- IGZO (InGaZnO4) (P2/m, No. 10), hafnium at the indium position neighboring hafnium at the indium position, long-range-ordered alloy: HSE06 hybrid DFT (remark: shallow levels aren't counted) only thermodynamically stable charge state 2 e